{"compound": "Bi₂CuRb₅", "space_group": "R-3m", "method": "GGA-PBEsol", "formation energy from the elements [eV atom⁻¹]": -0.27}
{"compound": "Nb₂HfSi₂", "system": "(100) thin film, approximately 10 Å thick, indexed in the unit cell of the ordered structure", "method": "LDA", "WF [eV]": 4.40}